{"formula": "a-HfO2 (6.7 OH/nm²)", "case": "reaction MoCl5 → MoCl4* + Cl* at a full inhibitor layer of acetic acid (bound by AcOH + OH* → C2H3O2* + H2O; 6.7 per nm²), 1.19 nm² surface unit cell, gas-phase pressure of 10 Pa", "xc": "transition-state theory on r²SCAN+rVV10", "remark": "not checked against measurements; from a constrained structure, not a true saddle; one patch of a glass that a learned potential made; the final products' energy is unknown; with estimated vibrations", "log10 of the net rate per site in s⁻¹ at 250 °C, ignoring competing reactions": -38.4, "log10 of the net rate per site in s⁻¹ at 400 °C, ignoring competing reactions": -30.3, "log10 of the net rate per site in s⁻¹ at 550 °C, ignoring competing reactions": -25.1}
{"formula": "a-Si3N4 slab terminated by NH2 (4.3 nm⁻²) and NH (4.3 nm⁻²)", "case": "reaction Ru(dmbd)(CO)3 → RuC9H10O3(NH2)* (in which the surface's Si-N bond parts, with what it took from the surface in brackets; Ru(dmbd)(CO)3 = tricarbonyl(2,3-dimethylbutadiene)ruthenium), 1.16 nm² surface unit cell, gas-phase pressure of 10 Pa", "xc": "transition-state theory on HSE06-D3(BJ)//r²SCAN+rVV10", "remark": "r2SCAN+rVV10 missed its lab check on sticking probabilities; its edge-sharing tetrahedra may be unusually reactive; one patch of a glass that a learned potential made; the product can fall back, so it assumes a further step that takes 1 s; the slab has a lower form; with estimated vibrations", "log10 of the net rate per site in s⁻¹ at 150 °C, ignoring competing reactions": -15.0, "log10 of the net rate per site in s⁻¹ at 250 °C, ignoring competing reactions": -12.8, "log10 of the net rate per site in s⁻¹ at 350 °C, ignoring competing reactions": -11.4, "log10 of the net rate per site in s⁻¹ at 450 °C, ignoring competing reactions": -11.6}
{"formula": "a-SiO2 (4.1 OH/nm²)", "case": "reaction O-H* + Ru(PhEt)(Et-chd) → O-Ru(PhEt)(Et-chd·H)* (Ru(PhEt)(Et-chd) = (1-ethyl-1,4-cyclohexadiene)(ethylbenzene)ruthenium) at a full inhibitor layer of acetic acid (bound by AcOH + OH* → C2H3O2* + H2O; 3.4 per nm²), less one molecule per cell,, 1.45 nm² surface unit cell, gas-phase pressure of 10 Pa", "xc": "transition-state theory on r²SCAN+rVV10", "remark": "not checked against measurements; a spectator ligand has slipped on or left its metal; an unconfirmed saddle; crowded by its periodic images; one patch of a glass that a learned potential made; the product can fall back, so it assumes a further step that takes 1 s; the slab has a lower form; with estimated vibrations", "log10 of the net rate per site in s⁻¹ at 150 °C, ignoring competing reactions": -19.2, "log10 of the net rate per site in s⁻¹ at 250 °C, ignoring competing reactions": -18.7, "log10 of the net rate per site in s⁻¹ at 350 °C, ignoring competing reactions": -18.3}
{"formula": "bare Ru(0001)", "case": "reaction [C6H15O3Si]* + Hf(OtBu)4 → OtBu* + [C6H15O3Si]Hf(OtBu)3* (Hf(OtBu)4 = tetrakis(tert-butoxo)hafnium) at a full inhibitor layer of trimethoxy(propyl)silane (bound by Si(nPr)(OMe)3 → SiC6H15O3* + ½ H2; 1.9 per nm²), less one molecule per cell,, 1.57 nm² cell, gas at 10 Pa", "xc": "transition-state theory on r²SCAN+rVV10", "remark": "not checked against measurements; an unconfirmed saddle; other bonds change too; with estimated vibrations", "log10 of the net rate per site in s⁻¹ at 150 °C, ignoring competing reactions": -16.9, "log10 of the net rate per site in s⁻¹ at 250 °C, ignoring competing reactions": -14.7, "log10 of the net rate per site in s⁻¹ at 350 °C, ignoring competing reactions": -13.2}
{"formula": "a-Al2O3 (7.2 OH/nm²)", "case": "reaction O-H* + Mo(NMe2)4 → O-Mo(NMe2)3* + HNMe2 (Mo(NMe2)4 = tetrakis(dimethylamido)molybdenum) at a full inhibitor layer of bis(dimethylamino)dimethylsilane (bound by SiMe2(NMe2)2 + H* → SiC4H12N* + C2H7N; 1.8 per nm²), 1.11 nm² surface unit cell, gas-phase pressure of 10 Pa", "xc": "transition-state theory on optB88-vdW//r²SCAN+rVV10", "remark": "not checked against measurements; from a constrained structure, not a true saddle; its electronic state is in doubt; one patch of a glass that a learned potential made; the slab has a lower form; with estimated vibrations", "log10 of the net rate per site in s⁻¹ at 150 °C, ignoring competing reactions": -9.5, "log10 of the net rate per site in s⁻¹ at 250 °C, ignoring competing reactions": -8.7, "log10 of the net rate per site in s⁻¹ at 350 °C, ignoring competing reactions": -8.1}
{"formula": "a-Ta2O5 (4.7 OH/nm²)", "case": "reaction O-H* + MoO2Cl2 → O-MoO2Cl* + HCl at a full inhibitor layer of (dimethylamino)trimethylsilane (bound by SiMe3(NMe2) + H* → SiC3H9* + C2H7N; 3.9 per nm²), 1.27 nm² surface unit cell, gas-phase pressure of 10 Pa", "xc": "transition-state theory on rev-vdW-DF2//r²SCAN+rVV10", "remark": "not checked against measurements; from a constrained structure, not a true saddle; one patch of a glass that a learned potential made; the constraint may raise the top; the slab has a lower form; the true top may be higher; with estimated vibrations", "log10 of the net rate per site in s⁻¹ at 250 °C, ignoring competing reactions": -24.4, "log10 of the net rate per site in s⁻¹ at 400 °C, ignoring competing reactions": -19.3, "log10 of the net rate per site in s⁻¹ at 550 °C, ignoring competing reactions": -16.1}
{"formula": "a-TiO2 (4.1 OH/nm²)", "case": "reaction [C6H5N]H* + Hf(NMe2)4 → [C6H5N]Hf(NMe2)3* + HNMe2 (Hf(NMe2)4 = tetrakis(dimethylamido)hafnium) at a full inhibitor layer of aniline (bound by aniline + OH* → C6H6N* + H2O; 2.7 per nm²), less one molecule per cell,, 1.46 nm² surface unit cell, gas-phase pressure of 10 Pa", "xc": "transition-state theory on r²SCAN+rVV10", "remark": "not checked against measurements; one patch of a glass that a learned potential made; with estimated vibrations", "log10 of the net rate per site in s⁻¹ at 150 °C, ignoring competing reactions": -7.1, "log10 of the net rate per site in s⁻¹ at 250 °C, ignoring competing reactions": -3.2, "log10 of the net rate per site in s⁻¹ at 350 °C, ignoring competing reactions": -1.7}
{"formula": "TiN (100), bare", "case": "reaction [C2H2N3]* + Ru(tmm)(CO)3 → [C2H2N3]Ru(tmm)(CO)2* + CO (Ru(tmm)(CO)3 = tricarbonyl(trimethylenemethane)ruthenium) at a full inhibitor layer of 1,2,4-triazole (bound by triazole → C2H2N3* + ½ H2; 5.6 per nm²), less one molecule per cell,, 1.78 nm² surface unit cell, gas-phase pressure of 10 Pa", "xc": "transition-state theory on optB88-vdW//r²SCAN+rVV10", "remark": "not checked against measurements; its electronic state is in doubt; with estimated vibrations", "log10 of the net rate per site in s⁻¹ at 150 °C, ignoring competing reactions": -8.5, "log10 of the net rate per site in s⁻¹ at 250 °C, ignoring competing reactions": -7.4, "log10 of the net rate per site in s⁻¹ at 350 °C, ignoring competing reactions": -6.5}
{"formula": "bare W(110)", "case": "reaction Zr(NMe2)4 → Zr(NMe2)3* + NMe2* (Zr(NMe2)4 = tetrakis(dimethylamido)zirconium) at a full inhibitor layer of acetic acid (bound by AcOH → C2H3O2* + ½ H2; 7.4 per nm²), 1.48 nm² cell, gas at 10 Pa", "xc": "transition-state theory on rev-vdW-DF2//r²SCAN+rVV10", "remark": "not checked against measurements; from a constrained structure, not a true saddle; the final products' energy is unknown; the inhibitors move aside, over an unknown barrier; with estimated vibrations", "log10 of the net rate per site in s⁻¹ at 150 °C, ignoring competing reactions": -77.4, "log10 of the net rate per site in s⁻¹ at 250 °C, ignoring competing reactions": -63.9, "log10 of the net rate per site in s⁻¹ at 350 °C, ignoring competing reactions": -54.7}
{"formula": "bare Mo(110)", "case": "reaction C6H9* + H2 → hexyne + H* at a full inhibitor layer of 3-hexyne (bound by hexyne → C6H9* + ½ H2; 3.3 per nm²), 1.54 nm² cell, gas at 10 Pa", "xc": "transition-state theory on rev-vdW-DF2//r²SCAN+rVV10", "remark": "r2SCAN+rVV10 missed its lab check on layers' densities and losses; a lower path may exist; the loss may only thin the layer; the reference surface relaxed to a lower form; the saddle covers only part of the step; the saddle may be that of another motion; the top comes before the co-reactant splits", "log10 of the net rate per site in s⁻¹ at 150 °C, ignoring competing reactions": -13.1, "log10 of the net rate per site in s⁻¹ at 250 °C, ignoring competing reactions": -8.1, "log10 of the net rate per site in s⁻¹ at 350 °C, ignoring competing reactions": -5.3, "log10 of the net rate per site in s⁻¹ at 450 °C, ignoring competing reactions": -3.3}
{"formula": "clean Cu(111)", "case": "reaction CoCp2 → Co(C5H5)* + C5H5* (CoCp2 = bis(cyclopentadienyl)cobalt) at a full inhibitor layer of butanethiol (bound by BuSH → C4H9S* + ½ H2; 6.1 per nm²), 1.48 nm² surface unit cell, gas-phase pressure of 10 Pa", "xc": "transition-state theory on r²SCAN+rVV10", "remark": "not checked against measurements; a surface atom is drawn up, over an unknown barrier; from a constrained structure, not a true saddle; the final products' energy is unknown; with estimated vibrations", "log10 of the net rate per site in s⁻¹ at 150 °C, ignoring competing reactions": -37.0, "log10 of the net rate per site in s⁻¹ at 250 °C, ignoring competing reactions": -29.9, "log10 of the net rate per site in s⁻¹ at 350 °C, ignoring competing reactions": -25.0}